r2SCAN+rVV10 gives Sr3SiO5 in I4/mcm, tetragonal a shear modulus of 60 GPa and a Young's modulus E of 150 GPa.
r2SCAN+rVV10 predicts that the (210) surface of MgPdIn in F-43m, cubic has an E_vac − E_F of 4.12 eV.
r2SCANh predicts that Zn8Ga15TiO32 in R-3m, rhombohedral has a formation enthalpy of -2.08 eV per atom.
r2SCAN+rVV10 predicts that Sr2Au2Bi in Cmmm has a cell volume per atom of 27.9 Å³/atom.
r2SCAN meta-GGA predicts that the (10-13) surface of Tc2Fe3Al4 in P-3m1, trigonal has an E_vac − E_F of 4.63 eV.
r2SCAN (on a learned potential's structures, which DFT didn't relax again where its forces were small, with any size correction from that potential's own relaxations) predicts that Ba3AlAs3 in Cmce, orthorhombic has a helium interstitial migration energy along the most favorable pathway of 0.55 eV.
r2SCAN meta-GGA gives Be in P63/mmc, hexagonal a formation enthalpy of 0.00 eV per atom.
r2SCAN meta-GGA predicts that Nb3SnH in Ama2, orthorhombic has a shear modulus of 84 GPa and a Young's modulus E of 218 GPa.
r2SCAN+U predicts that KV3O7 in Pmmn, orthorhombic has a largest atomic magnetic moment of 0.66 Bohr magnetons, a magnetization of 0.00 T and a lowest energy among non-FM spin configurations, referenced to FM of -9 meV per magnetic atom.
r2SCAN meta-GGA gives CuMnZrS4 in Imma a shear modulus of 29 GPa and a Young's modulus E of 78 GPa.
r2SCAN meta-GGA predicts that Nb7Re in I4/mmm has a magnetic moment per atom of 0.00 μB per atom.
HSE06+MBD-FI (on r2SCAN+rVV10's structures) predicts that Ta3SiTe6 in Pnma (scheme: MBD-FI, parts: layers) has a HSE06+MBD-FI exfoliation energy of 23.12 meV Å⁻².